Calculated properties

When the Sb_Ge defect (site 2 of 3) in orthorhombic TiGe3O8 (space group Pmmm, orthorhombic) (1 out of 9) is calculated with LDA (remark: doubtful: it includes the strain energy of another functional's geometry), the ΔE_sub is 2.83 eV.

We ran GGA-PBEsol on the Cd_Nb defect in orthorhombic intermetallic NbPt2 (space group Immm, orthorhombic) (1 out of 9) and found that its ΔE_sub is 2.36 eV.